DFT results

monoclinic GaIn2BP4 (space group Pm, no. 6) | SCAN0 | theoretical E_g: 1.94 eV
B2 RhAl (space group Pm-3m, no. 221), ε_[110] = +1%, uniaxial | vdW-DF-cx | theoretical E_g: 0.00 eV
tetragonal ordered CdS0.5Se0.5 (space group I4_1/amd, no. 141) | HSE06 | theoretical E_g: 0.65 eV
tetragonal Ca4GaP (space group P4/mmm, no. 123) | PBEsol | theoretical E_g: 0.00 eV
trigonal BaMg2P2O8 (space group P-3, no. 147) | r2SCAN | theoretical E_g: 5.51 eV
triclinic CuC2N2Se2 (space group P-1, no. 2), fixed CuC2N2S2 cell | HISS | theoretical E_g: 1.65 eV
tetragonal NaIn3P2Te2 (space group P-4m2, no. 115) | HSE06 | theoretical E_g: 1.14 eV
LaSc2LuO6 (space group P3m1), on the lattice of LaY2LuO6 | HSE06 | theoretical E_g: 4.84 eV